Calculated properties

r²SCAN molecular dynamics run on hydroxylated monoclinic ZrO2(-111), with 2.3 terminal OH, 2.3 bridging OH and 2.3 H2O per nm², recoil ejection of H2O from the surface, kick along the outward normal to the group H2O as a whole, which has 1 O-Zr bond to the surface and whose O lies 0.23 Å below the highest atom, 1.33 nm² cell at 0 K, one trajectory after a recoil of 1.494 eV (remark: may be off, as the trajectory didn't conserve energy well) finished: normal component of the H2O kinetic energy after 13.3 fs = 1.13 eV, normal component of the H2O kinetic energy after 29.8 fs = 0.74 eV, normal component of the H2O kinetic energy after 49.3 fs = 0.51 eV, normal component of the H2O kinetic energy after 71.8 fs = 0.37 eV, normal component of the H2O kinetic energy after 98.8 fs = 0.30 eV